Q: What does ωB97X-D3(BJ) give for the oxidative addition reaction Ru(PF3)4 + HCl → RuHCl(PF3)4 in the gas phase?
A: The d(Cl–H) of the broken bond in the product is 2.91 Å, the Cl–H Mayer bond order in the product (broken bond) is 0.00, the r(Ru–Cl) for the bond formed in the product is 2.41 Å, the Mayer bond order of the new Ru-Cl bond in the product is 0.81, the r(Ru–H) for the bond formed in the product is 1.62 Å and the Mayer bond order of the new Ru-H bond in the product is 0.80.